formula & space group & functional & result \\
\hline
CaBe2Ge2-type UCo2P2 & - & r2SCAN & max. atomic-sphere spin moment m_s 1.91 μ_B \\
tetragonal Ag1 F1 Sr1 Te1 & P4/nmm, tetragonal & HSE06 & calculated E_g 2.2 eV \\